r2SCAN on HSE06 geometries run on Si-I, interstitial boron atom, charge 0, spin 1/2, about Cs symmetry, nucleus: Si with 4 Si at 2.33 to 2.36 Å, 3.26 Å from the atom with the most spin (remark: this charge is never the stable one; the isotropic part lacks core polarization) finished: A_iso(²⁹Si) = -84.2 MHz, anisotropic part b of the silicon-29 hyperfine interaction (where A∥ = a + 2b) = -17.0 MHz